Calculated properties

C₁₄H₂₄Si₂ (C2/m) by r2SCAN+rVV10 shifted to the HSE06 gap => onset of direct absorption at 1 per μm 5.68 eV, computed onset above band gap 0.05 eV, onset of direct absorption at 10 per μm 5.73 eV, direct absorption at 589 nm 0.00 per μm, efficiency of an ideal solar cell 0.5 μm thick by direct absorption 0.0 %
Ba₂Au₃InBi₄ (P4̄m2) by r2SCAN+rVV10 => interband ε2 (0.5 eV) 29, interband ε2 (0.75 eV) 21, interband ε2 (1 eV) 23, interband ε2 (1.25 eV) 22, interband ε2 (1.5 eV) 23, interband ε2 (2 eV) 17
CsRbP3 (Fmmm) by r2SCAN+rVV10 => volume 33.3 Å³ per atom
Ti₅MnIr₄ (P4/mmm) by r2SCAN => volume 14.5 Å³ per atom
CaNi₂GeSi (I4mm) by r2SCAN => reflectance (450 nm) 38 %, reflectance (550 nm) 39 %, reflectance (633 nm) 48 %, reflectance (650 nm) 50 %
CsUPo₂ (P6₃/mmc) by r2SCAN+rVV10 => mean Bader basin volume (Cs) 41.0 Å³, mean Bader basin volume (U) 26.2 Å³, mean Bader basin volume (Po) 53.6 Å³
BaMnSe2 (P21/c) by r2SCAN => mean spins with what they induce (Mn) 4.86 μB
TaNbMo₂B₄ (Amm2) by r2SCAN => colour CIELAB (L*) 77, colour CIELAB (a*) 2, colour CIELAB (b*) 4, colour CIELAB (C*) 5